Simulation summary

At the MACE-MPA-0 (machine-learned potential) level, Ba3SrSe3Te in Pmmm shows a B0 of 38 GPa. At the SevenNet-l3i5 (machine-learned potential) level, Ni3AgAl4 in P4/mmm shows a B0 of 144 GPa. According to GGA-PBEsol, Sc2TiB6 in P6/mmm has a B0 of 220 GPa. According to PET-OMat-S (machine-learned potential), MnPdAl2 in P4/mmm has a B0 of 143 GPa.